{"compound": "NbAl8", "space_group": "I4/mmm", "method": "PET-OMat-S (machine-learned potential)", "V/N [Å³ per atom]": 16.5}
{"compound": "YScSe2O6F2", "space_group": "Pm", "system": "-0.8% biaxial strain in the (010) plane", "method": "PBEsol", "V/N [Å³ per atom]": 15.1}